Calculated properties

crystal & symmetry & case & method & remark & result & observed \\
\hline
Ta3NbC4 & P-6m2 & O replacing C (OC) (next to 5 Ta), 1 of 16 replaced & rSCAN & doubtful: it includes the strain energy of another functional's geometry & energy of substitution -1.71 eV & - \\
rock-salt NbC & Fm-3m & (001) surface, 9.0 Å film & DFT-PBE & - & surface energy σ 1.41 J/m^2 & NbC (Fm-3m): mean surface energy 2.35 J/m² \\